{"compound": "HfSnS3", "space_group": "P21/m", "method": "r2SCAN+rVV10", "formation energy per atom [eV atom⁻¹]": -1.21}
{"compound": "Ag4GaAl8", "space_group": "Pm", "method": "r²SCAN", "atomic volume [A^3/atom]": 17.0}
{"compound": "BiInGeO5", "space_group": "C2/c", "method": "r2SCAN shifted to the HSE06 gap", "long-wavelength limit of the optical refractive index n∞": 2.09, "optical permittivity ε_opt": 4.37, "RI at 589 nm": 2.15, "zero-frequency electronic birefringence Δn(0)": 0.046, "refractive-index anisotropy at 589 nm": 0.045, "Abbe value": 24}
{"compound": "PbHgIn2I4", "space_group": "C2/m", "method": "HSE", "calculated smallest direct gap [eV]": 1.84, "calculated Eg (with SOC) [eV]": 1.28, "calculated min. direct gap (incl. SOC) [eV]": 1.62}
{"compound": "V2WMo", "space_group": "P4/mmm", "method": "r²SCAN", "optical reflectivity R at 450 nm [%]": 57, "optical reflectivity R at 550 nm [%]": 58, "optical reflectivity R at 633 nm [%]": 58, "optical reflectivity R at 650 nm [%]": 59}
{"compound": "Zr2Rh5Sn", "space_group": "Pbam", "method": "r²SCAN", "Zr 4d orbital occupancy per atom": 2.8, "centroid of the occupied Zr 4d PDOS (EF = 0) [eV]": -3.08, "Rh 4d orbital occupancy per atom": 8.4, "centroid of the occupied Rh 4d PDOS (EF = 0) [eV]": -2.61, "Sn 5s orbital occupancy per atom": 1.2, "centroid of the occupied Sn 5s PDOS (EF = 0) [eV]": -8.67}
{"compound": "NaMg2AlF8", "space_group": "Cmmm", "method": "r²SCAN", "splitting of the top two valence bands [eV]": 0.05}
{"compound": "Ni3B", "space_group": "Pnma", "method": "r²SCAN", "K0 [GPa]": 251}